Ti3Mn3Sn2 [P-6m2] (+1% uniaxial strain along [0001]) was studied in SCAN (remark: doubtful), where its average DOS within approximately ±0.2 eV of the Fermi level equals 0.705 states/eV per atom, its spin polarisation of the electronic states near the Fermi level equals -54.52 % and its maximum local spin moment equals 3.524 μ_B.

Within DFT (PBE), BaAl4 [I4/mmm] (+4.5% biaxial strain in the (001) plane) is found to have an average DOS within approximately ±0.2 eV of the Fermi level of 0.346 states/eV per atom.

Within DFT (PBE), an atomically thin sheet of HfTaSe₄ (strained +2% along both in-plane axes) is found to have an average DOS within approximately ±0.2 eV of the Fermi level of 0.402 states/eV per atom, a strain energy E_s of 7.524 meV atom⁻¹ and an average in-plane stress σ_2D (+ tensile, − compressive) of 1.662 N/m.

Within LDA (VWN), an atomically thin sheet of FeNbSe₄ is found to have an average DOS within approximately ±0.2 eV of the Fermi level of 0.271 states/eV per atom.

Within optB88-vdW, Al4NPSb2 [R3m] is found to have an average DOS within approximately ±0.2 eV of the Fermi level of 0.143 states/eV per atom.

NiRh₂ [#139] (constrained to the NiCu₂ lattice) was studied in LAK, where its average DOS within approximately ±0.2 eV of the Fermi level equals 1.248 states/eV per atom and its mean magnitude of the group velocity on the Fermi surface equals 4.517 10⁵ m/s.

Within DFT (PBE), FePtNi [#156] (-1.5% biaxial strain parallel to (0001), zero out-of-plane strain) is found to have an average DOS within approximately ±0.2 eV of the Fermi level of 0.840 states/eV per atom, a mean magnitude of the group velocity on the Fermi surface of 4.135 10⁵ m/s, a spin polarisation of the electronic states near the Fermi level of -57.41 %, a maximum local spin moment of 2.783 μ_B, a strain energy E_s of 9.584 meV atom⁻¹ and an average in-plane normal stress (+ tensile, − compressive) of -8.138 GPa.

Within TPSS, CaOsS3 [I4/mcm] is found to have an average DOS within approximately ±0.2 eV of the Fermi level of 0.446 states/eV per atom.